Compound & Symmetry & System & Theory & Result \\
\hline
trigonal Se & P3$_1$21, No. 152 & +1.2% shear deformation between [0001] and [11$\bar{2}$0] & PBE+D3(BJ) & lowest optical phonon at the zone centre (negative if imaginary) 126.7 cm⁻¹ \\
orthorhombic Ti$_2$SnO$_6$ & C222, No. 21 & - & r2SCAN meta-GGA & volume 20.9 Å³/atom \\